Formula & Symmetry & Case & Theory & Remark & Highest phonon wavenumber at q = 0 (without LO–TO splitting) [cm-1] \\
\hline
NiCu2In4 & R-3m & at the lattice parameters of NiAu2In4 & DFT-PBEsol & without LO-TO splitting & 194 \\
TaVPd2Al2 & P-4m2 & - & DFT-PBEsol & without LO-TO splitting & 324 \\
Sc2AlN3 & I4/mmm & [001] axis strained uniaxially by +0.75% & PET-MAD-S 1.6 (machine-learned potential) & without LO-TO splitting & 718 \\
Co3Ga2Ge & Cmmm & +1.2% shear strain between [100] and [001] & DFT-PBEsol & without LO-TO splitting & 267 \\